First-principles data

Compound	Space group	Method	Calculated bandgap energy [eV]
ordered Rb₀.₅Li₀.₅FeI₄	P3̄, trigonal	r²SCAN+U+rVV10	1.50